Within r²SCAN+rVV10, MgSnSe2 in P4/nmm is found to have a reciprocal of the direction-averaged inverse hole effective mass of 0.858 mₑ.